Computed values

MgPt2In3 (R3m) was studied in GGA-PBE, where its average volume per atom equals 22 Å³/atom.